r2SCAN+rVV10 predicts that B7N2P4As (R3m) has an effective mass of electrons of 0.31 mₑ.

DFT (r2SCAN) predicts that monoclinic Cu2MgSiSeSTe2 (Cm) has an effective mass of electrons of 0.22 mₑ.

MS-B86bl gives hexagonal LuSc3N4 (P-6m2) an effective mass of electrons of 0.37 mₑ.

LMBJ gives tetragonal BeCdSn2P4 (I-4) (remark: doubtful) an effective mass of electrons of 0.19 mₑ.

r2SCAN+D3(BJ) gives orthorhombic ScZnInO4 (Imma) an effective mass of electrons of 0.30 mₑ.

GLLB-SC predicts that rhombohedral ZnHfN2 (R-3m) has an effective mass of electrons of 0.59 mₑ.

BEEF-vdW gives monoclinic HfSe2Br2 (C2/m) an effective mass of electrons of 0.80 mₑ.

EV93 gives trigonal Cd2HgZn3S6 (P3m1) an effective mass of electrons of 0.19 mₑ.

vdW-DF2 predicts that rhombohedral Ca3Nb2O8 (R-3m) has an effective mass of electrons of 0.48 mₑ.

r2SCAN+D3(BJ) predicts that monoclinic Na2HOBr (P2_1/m) has an effective mass of electrons of 0.37 mₑ.

r2SCAN+rVV10 predicts that tetragonal Mg2CdHgSe4 (I-4) has an effective mass of electrons of 0.16 mₑ.

DFT (PBEsol) predicts that Cu2Ga2Se2TeS (C2) has an effective mass of electrons of 0.05 mₑ.

r2SCAN+rVV10 gives monoclinic AuTlBr4 (C2/m) an effective mass of electrons of 0.64 mₑ.

N12 predicts that tetragonal BaGa2Te4 (P4/nbm) has an effective mass of electrons of 0.23 mₑ.

DFT (PBEsol) gives triclinic Cd2Mg3ZnSe6 (P1) an effective mass of electrons of 0.13 mₑ.

TASK predicts that CdMgSSe (P-4m2) has an effective mass of electrons of 0.25 mₑ.

DFT (PBEsol) predicts that monoclinic In2B2O4SeS (Cm) (remark: doubtful) has an effective mass of electrons of 0.34 mₑ.

PBEsol+D3(BJ) gives monoclinic Na2Li2SnO4 (C2/m) an effective mass of electrons of 0.38 mₑ.

DFT (PBEsol) gives SrCa2P2 (P-3m1) an effective mass of electrons of 0.70 mₑ.

r2SCAN+SOC predicts that monoclinic AgIn2S3I (Cm) has an effective mass of electrons of 0.21 mₑ.

HISS+SOC gives In3Al3As4Sb2 (Cm) an effective mass of electrons of 0.10 mₑ.

DFT (r2SCAN) gives cubic Ca5Mg3Si4 (P-43m) an effective mass of electrons of 0.45 mₑ.

r2SCAN+D3(BJ) predicts that monoclinic V2CdCl6 (C2/m) (remark: not the ground state) has an effective mass of electrons of 0.60 mₑ.

r2SCAN+SOC gives tetragonal LiCu2VSe4 (P-42m) (remark: doubtful) an effective mass of electrons of 2.67 mₑ.

DFT (PBEsol) predicts that rhombohedral Li2CdPbBr6 (R3) (remark: doubtful) has an effective mass of electrons of 0.61 mₑ.

SCAN gives tetragonal MgInAlTe4 (I-4) (remark: doubtful) an effective mass of electrons of 0.38 mₑ.

DFT (r2SCAN) gives orthorhombic HfTiS4 (Pmn2_1) an effective mass of electrons of 0.90 mₑ.

DFT (r2SCAN) predicts that KLi2P (R-3m) has an effective mass of electrons of 0.29 mₑ.

DFT (PBEsol) gives tetragonal Tl3Cd2Cl7 (I4/mmm) an effective mass of electrons of 0.46 mₑ.

N12 predicts that orthorhombic barium antimonate (BaSb2O6) (Pbam) has an effective mass of electrons of 0.30 mₑ.

HSE06+D3(BJ) gives Hf4PtS6Se4 (P3m1) an effective mass of electrons of 0.56 mₑ.

DFT (r2SCAN) gives NaLi2SeCl (I4mm) an effective mass of electrons of 0.43 mₑ.